ωB97X-D3(BJ) run on gaseous GaCl2(dmae), name: dichloro(2-dimethylaminoethoxo)gallium finished: minimum bond angle θ(Cl–Ga–O) = 116 °, maximum bond angle θ(Cl-Ga-O) = 119 °, N-Ga-O bond angle = 89 °